Simulation summary

At the transition-state theory on RPBE with r²SCAN+rVV10's prefactor level, a single Zr adatom at a close-packed step of Ag(100) (remark: the same calculation in r2SCAN+rVV10 missed its lab check on barriers; the adatom is metastable, as it's lower once it enters or rearranges the surface; functionals disagree on its spin) shows a k_edge per path for hopping along the step foot (T = 25 °C) of 6.6e+06 s⁻¹, a k_edge per path for hopping along the step foot (T = 100 °C) of 8.5e+07 s⁻¹, a k_edge per path for hopping along the step foot (T = 250 °C) of 1.6e+09 s⁻¹ and a k_edge per path for hopping along the step foot (T = 400 °C) of 8e+09 s⁻¹.
According to r²SCAN, an aluminum–nitrogen divacancy (VAl–VN) in aluminum nitride (overall spin moment 1 μB when the defect charge is +1, 0 μB when it is 0, metastable arrangement when it is 0) (remark: this method missed its lab check) has a charge-state transition level (0/+) referenced to the VBM of 1.24 eV and a charge-state transition level (0/+) under the CBM of 3.67 eV.
According to optB88-vdW//rev-vdW-DF2, NO-covered Rh(100) (A = 1.16 nm²) (remark: a forced packing, past saturation) has a coverage-averaged adsorption energy at 14.6/nm², per adsorbate, negative when stable of -2.03 eV.
At the r²SCAN level, a tantalum-on-silicon substitution (TaSi) in β-silicon nitride [No. 176] (charge -1, atom: N with 2 Si at 1.66 to 1.69 Å and 1 Ta at 1.95 Å, 1.9 Å from the defect) (remark: the ground state's spin is unsure) shows a net Bader charge on N in the ground state of -2.13 e and a shift in the QTAIM atomic charge of N from its value in the defect-free crystal of 0.18 e.
According to r²SCAN, a free-standing 1.24 nm thick (111) film of TiSi2 [Fddd] (with a the shortest axis and c the longest, 20 atomic layers, both faces Si-terminated and cut 0.28 Å above the next Si layer, with 4.4 N atoms/nm² adsorbed in an ordered layer on the top face) (remark: not checked against measurements; for the clean film: partly reconstructed from the ideal cut) has an adsorption energy per N atom relative to ½ N2 (negative = bound, no ZPE) of -1.34 eV.
According to HISS, a defect pair of a silicon-on-aluminum substitution and interstitial hydrogen (Si_Al–H_i) in sapphire (alumina) (overall spin moment 0 μB when the defect charge is 0, 1 μB when it is -1) (remark: from an extrapolated curve; such barriers missed their lab check, and real ones can be far lower) has a classical barrier for electron capture at charge state 0 (configuration-coordinate diagram) of 0.01 eV.
According to GGA-PBEsol, the band of the in-plane vibration of H bonded to three Ru (mixed with the bend of NH bonded to three Ru; 2 modes per cell) at the reacting site after the step NH2* → NH* + H* (earlier: NH2 is adsorbed alone) on clean (0001) surface of ruthenium (simulation cell of 1.0 nm²) (remark: such values missed their lab check in r2SCAN+rVV10; the product may have lower forms) has an intensity-weighted mean harmonic frequency of 772 cm^-1.
According to HSE, Zr on Si's site next to interstitial Cu in alpha-quartz SiO2 [P3221] (charge 0, spin 1/2, about C1 symmetry, nucleus: Cu with 3 O at 2.13 to 2.44 Å and 1 Zr at 2.61 Å, part of the defect and with the most spin) (remark: transition-metal guests' couplings missed their lab check; this charge is never the stable one; much of the isotropic part may be the PAW potential's error; the orbital term is left out, and may be large) has a smallest-magnitude principal value of the ⁶³Cu hyperfine tensor of 4016 MHz, a principal value of A(⁶³Cu) with the second-largest magnitude of 4022 MHz, a principal copper-63 hyperfine component of greatest magnitude of 4102 MHz and an A_iso^core(⁶³Cu) of 26.4 MHz.